PET-OMAD-S (machine-learned potential) run on SrCaHf₂N₄ [#99], +1.6% biaxial strain in the (001) plane finished: V/N = 16 Å³/atom
BEEF-vdW run on ordered InP₀.₆Sb₀.₄ [#119] (remark: without LO-TO splitting) finished: maximum zone-center phonon frequency (no LO-TO splitting) = 286 1/cm
rVV10 run on TiNbSe₄ [#10], -1% biaxial strain in the (001) plane (remark: without LO-TO splitting) finished: maximum zone-center phonon frequency (no LO-TO splitting) = 293 1/cm
PET-OMat-S (machine-learned potential) run on CaPtTe [#109] finished: G_VRH = 13.55 GPa, aggregate Young's modulus Y (VRH) = 37.93 GPa, C11 = 84.62 GPa, C12 = 40.89 GPa, C13 = 54.04 GPa, C33 = 116.3 GPa
vdW-DF3-opt2 run on VRhZn [#129] (remark: doubtful: the average over energy may be far from the value at the Fermi level itself, and can even change the other way) finished: DOS near EF (about ±0.2 eV) = 0.672 states/eV per atom
r2SCAN meta-GGA run on MgHfAg₄ [#65], at 1.5 GPa finished: largest Hf–ligand distance in the first coordination shell = 2.962 Å, change in cell volume = -1.350 %
DFT (PBEsol) run on Mg₂B [#164] finished: intrinsic resistivity at 300 K = 6 μΩ-cm
r2SCAN meta-GGA run on ZnCdSSe [#8] finished: lattice parameter a = 15.12 Å, cell length b = 4.048 Å, lattice parameter c = 7.088 Å, density = 4.997 g/cm3, mean distance to the closest neighbouring atom = 2.424 Å, lattice parameter β (conventional cell) = 117.8 °